Compound; Symmetry; System; experimental value; Theory; Remark; Result
orthorhombic CrP; Cmcm; -; -; SCAN+rVV10; -; "electronic density of states near the Fermi level (within about 0.2 eV) 0.864 states/eV per atom; avg. Fermi velocity vF 2.596 10⁵ m/s"
monoclinic Ti2TaW5; C2/m; -; -; SG4; -; electronic density of states near the Fermi level (within about 0.2 eV) 0.953 states/eV per atom
hexagonal Ti4Ni3; P6/mmm; -; -; HSE06 hybrid DFT; -; electronic density of states near the Fermi level (within about 0.2 eV) 0.637 states/eV per atom
tetragonal Al2NP; P-4m2; -0.8% uniaxial strain along [100]; -; HSE06 hybrid DFT; doubtful: the average over energy may be far from the value at the Fermi level itself, and can even change the other way; electronic density of states near the Fermi level (within about 0.2 eV) 0.052 states/eV per atom
tetragonal MgMoPd6; P4/mmm; -; -; SG4; -; electronic density of states near the Fermi level (within about 0.2 eV) 0.507 states/eV per atom
tetragonal VCo3Zn2; P4/mmm; -; -; SOGGA; -; "electronic density of states near the Fermi level (within about 0.2 eV) 0.643 states/eV per atom; Hill-averaged shear modulus GH 88.53 GPa; Young's modulus E in the Hill approximation 232.8 GPa; elastic tensor component C11 284.4 GPa; elastic tensor component C12 198.6 GPa; elastic tensor component C13 161.7 GPa"
tetragonal V2AgCu; P4mm; -; -; AM05; -; "electronic density of states near the Fermi level (within about 0.2 eV) 1.060 states/eV per atom; avg. Fermi velocity vF 2.685 10⁵ m/s"
rhombohedral InGa3AsBi3; R3m; on the lattice of InGa3AsSb3; -; optB88-vdW; -; electronic density of states near the Fermi level (within about 0.2 eV) 0.113 states/eV per atom
cubic Cu3AsSe4; P-43m; at 0.5 GPa; -; HSE06 hybrid DFT; -; electronic density of states near the Fermi level (within about 0.2 eV) 0.148 states/eV per atom
Si3Ni2; I4/mmm; -; -; r2SCAN+rVV10; -; electronic density of states near the Fermi level (within about 0.2 eV) 0.349 states/eV per atom
orthorhombic CaNiAu; Imma; -; -; DFT (PBEsol); -; "electronic density of states near the Fermi level (within about 0.2 eV) 0.431 states/eV per atom; Hill-averaged shear modulus GH 44.26 GPa; Young's modulus E in the Hill approximation 116.2 GPa; polarization-averaged intraband plasma energy 3.148 eV; mean ρ0 × λ over crystal directions 22.87 10⁻¹⁶ Ω m²; Poisson's ratio (Hill) 0.313"
cubic Sc6Sn2N; Fm-3m; -; -; DFT (PBEsol); -; "electronic density of states near the Fermi level (within about 0.2 eV) 1.033 states/eV per atom; Hill-averaged shear modulus GH 44.84 GPa; Young's modulus E in the Hill approximation 114.8 GPa; elastic tensor component C11 126.3 GPa; elastic tensor component C12 67.29 GPa; elastic tensor component C44 59.33 GPa"
rhombohedral RuPt; R-3m; -; -; optB86b-vdW; -; "electronic density of states near the Fermi level (within about 0.2 eV) 0.966 states/eV per atom; avg. Fermi velocity vF 5.308 10⁵ m/s"
trigonal In3NPAs; P3m1; at 4 GPa; -; HSE06 hybrid DFT; -; electronic density of states near the Fermi level (within about 0.2 eV) 0.073 states/eV per atom
cubic Ta2WRu; Fm-3m; -; -; M06-SX; -; electronic density of states near the Fermi level (within about 0.2 eV) 0.126 states/eV per atom
HfRuFe4; F-43m; -; -; TPSS; -; "electronic density of states near the Fermi level (within about 0.2 eV) 0.884 states/eV per atom; spin polarization near EF -17.41 %; largest local magnetic moment (spin contribution) 2.340 Bohr magnetons"
monoclinic VTiGe4; C2/m; -; -; BEEF-vdW; -; electronic density of states near the Fermi level (within about 0.2 eV) 0.609 states/eV per atom
rhombohedral Ta2CoAl3; R-3m; -; -; BEEF-vdW; -; "electronic density of states near the Fermi level (within about 0.2 eV) 0.820 states/eV per atom; Hill-averaged shear modulus GH 115.3 GPa; Young's modulus E in the Hill approximation 283.6 GPa; elastic tensor component C11 317.4 GPa; elastic tensor component C12 90.33 GPa; elastic tensor component C13 104.0 GPa"
rock-salt TiN; -; +2.4% shear strain between [001] and [110]; unstrained TiN (Fm-3m): plasma energy 7 eV; rSCAN; -; "electronic density of states near the Fermi level (within about 0.2 eV) 0.405 states/eV per atom; avg. Fermi velocity vF 7.276 10⁵ m/s; polarization-averaged intraband plasma energy 7.872 eV; mean ρ0 × λ over crystal directions 5.985 10⁻¹⁶ Ω m²; strain-induced change in total energy 3.000 meV/atom; σ_shear 4.200 GPa"
orthorhombic YGe3; Cmcm; -; -; DFT-LDA; -; electronic density of states near the Fermi level (within about 0.2 eV) 0.315 states/eV per atom
orthorhombic Sn3Ge2; Imm2; -; -; r2SCAN+SOC; -; electronic density of states near the Fermi level (within about 0.2 eV) 0.062 states/eV per atom
tetragonal ScZrTi2Sb2; I4mm; -; -; LAK; -; electronic density of states near the Fermi level (within about 0.2 eV) 0.746 states/eV per atom
tetragonal MoRh; P4/mmm; -; -; r2SCAN+rVV10; -; "electronic density of states near the Fermi level (within about 0.2 eV) 0.484 states/eV per atom; avg. Fermi velocity vF 7.630 10⁵ m/s"
MoAg; Amm2; -; -; HSE06 hybrid DFT; -; electronic density of states near the Fermi level (within about 0.2 eV) 0.454 states/eV per atom